Computed values

At the r2SCAN meta-GGA level, LaRhIrAl5 in Imm2, no. 44 shows a La 5d partial density of states at the Fermi level per eV per La atom of 0.51, a La 4f partial density of states at the Fermi level per eV per La atom of 0.11, a Rh 4d partial density of states at the Fermi level per eV per Rh atom of 0.39, an Ir 5d partial density of states at the Fermi level per eV per Ir atom of 0.42 and an Al 3p partial density of states at the Fermi level per eV per Al atom of 0.30. According to r2SCAN meta-GGA, Ca2Ni3ZnAs4 in P-4m2, no. 115 has a reflectance dip wavelength of 570 nm and a R_min at the reflectivity dip of 29 %.